First-principles data

ordered Bi2P2Te1.5S1.5 [No. 10] / GGA-PBEsol (remark: doubtful: the cell and its end members may not have kept one structure) / enthalpy of mixing ΔH_mix from the R-3m end members Bi2P2Te3 and Bi2P2S3 4.310 meV atom⁻¹